GaCr3 (Pm-3n), Ge replacing Ga, 25% Ge-doped; PBE; D(E) averaged from about 0.4 eV below to about 0.4 eV above EF: 0.676 states/eV per atom
Zr2CO (P4/mmm), neutral O self-interstitial, supercell size: 32 atoms; PBEsol; D(E) averaged from about 0.4 eV below to about 0.4 eV above EF: 0.314 states/eV per atom
ordered Zr0.2Ti0.8N (C2/m), neutral Ti vacancy (site 2 of 2), supercell size: 30 atoms; r2SCAN; D(E) averaged from about 0.4 eV below to about 0.4 eV above EF: 0.322 states/eV per atom
VTi2WO8 (Cmm2); PBE; D(E) averaged from about 0.4 eV below to about 0.4 eV above EF: 0.458 states/eV per atom; spin polarization around the Fermi energy: 51.13 %; largest on-site spin moment: 1.355 μ_B
W2C (Pbcn); PBEsol; D(E) averaged from about 0.4 eV below to about 0.4 eV above EF: 0.473 states/eV per atom
VMoS4 (P-6m2), As replacing S (next to 3 Mo), 6.25% As-doped; optB88-vdW; D(E) averaged from about 0.4 eV below to about 0.4 eV above EF: 0.438 states/eV per atom; spin polarization around the Fermi energy: -20.04 %; net spin magnetization integrated over the cell: 2.922 μ_B; largest on-site spin moment: 0.729 μ_B
A15 GaNb3; r2SCAN; D(E) averaged from about 0.4 eV below to about 0.4 eV above EF: 1.203 states/eV per atom
Pd (Fm-3m); SCAN (remark: doubtful); D(E) averaged from about 0.4 eV below to about 0.4 eV above EF: 1.527 states/eV per atom
Ag3Co3Fe2 (P4mm), Ni replacing Fe (4-fold site), 25% Ni-doped; PBE; D(E) averaged from about 0.4 eV below to about 0.4 eV above EF: 0.833 states/eV per atom; spin polarization around the Fermi energy: -59.25 %; net spin magnetization integrated over the cell: 18.61 μ_B; largest on-site spin moment: 2.818 μ_B
WHfO4 (Cmmm), Sb replacing W, doped with 25% antimony and biaxially strained by -1% in the (001) plane (tetragonal {001}); r²SCAN+D3(BJ)-ATM (remark: doubtful); D(E) averaged from about 0.4 eV below to about 0.4 eV above EF: 0.397 states/eV per atom
Ti3WO8 (Cmmm), neutral O vacancy (site 1 of 3), supercell size: 24 atoms; PBE (remark: doubtful); D(E) averaged from about 0.4 eV below to about 0.4 eV above EF: 0.376 states/eV per atom; spin polarization around the Fermi energy: 1.80 %
TaWMo2Se8 (Pmm2), I substituting for Se (next to 1 Mo and 2 W), 1 in 16; PBE+D3(BJ); D(E) averaged from about 0.4 eV below to about 0.4 eV above EF: 0.248 states/eV per atom
NbMo2TiN4 (P2/m), W substituting for Mo (site 2 of 2), 12.5% W; PBEsol; D(E) averaged from about 0.4 eV below to about 0.4 eV above EF: 0.328 states/eV per atom
ordered In1.5Ga0.5AsN (Pm); LDA; D(E) averaged from about 0.4 eV below to about 0.4 eV above EF: 0.094 states/eV per atom
rock-salt AlAs (Fm-3m); optB88-vdW; D(E) averaged from about 0.4 eV below to about 0.4 eV above EF: 0.374 states/eV per atom
CrTiHf4C2N4 (Amm2); PBEsol; D(E) averaged from about 0.4 eV below to about 0.4 eV above EF: 0.301 states/eV per atom; spin polarization around the Fermi energy: 4.47 %; largest on-site spin moment: 2.461 μ_B; formation energy referenced to the I4mm phases of Hf2TiCN2 and Hf2CrCN2: 3.300 meV/atom